- Sr2TeCl2 in P-3m1: AFQMC E_coh 4.192 eV per atom
- Mg₄GeSe₅ in I4/m, no. 87, under biaxial strain of +1% in the (001) plane: DFT-r2SCAN total energy per atom referenced to zero strain 1.886 meV per atom, direction-averaged in-plane stress σip (positive for tension) 1.399 GPa
- LiNbOsGe in F-43m: DFT (LDA) VRH Poisson's ratio 0.316, isotropic aggregate VP 5.482 km s⁻¹, speed of sound (shear waves, polycrystal) 2.846 km s⁻¹, Debye temperature from elastic constants 393.4 K
- Ni3In in Pm-3m: DFT-HSE06 electronic density of states near the Fermi level (within about 0.4 eV) 0.316 states/eV per atom, spin polarization near EF -18.74 %, maximum spin magnetic moment on a single atom 0.588 μ_B